compound, symmetry, system, functional, result
NiAuAg₂, R3m, -, v2-sregTM, magnetic moment per atom 0.09 μB per atom
CrCoGe, P6₃/mmc, -, LDA, density of states within about 0.4 eV of the Fermi energy 1.159 states/eV per atom; degree of spin polarisation around E_F 25.86 %; maximum spin magnetic moment on a single atom 1.199 μB
TaWS4, R3m, 2 + 2 superlattice, OFR2, density of states within about 0.4 eV of the Fermi energy 0.332 states/eV per atom
HfPdNiZn, F4̄3m, -, r2SCAN, enthalpy of formation -0.53 eV atom⁻¹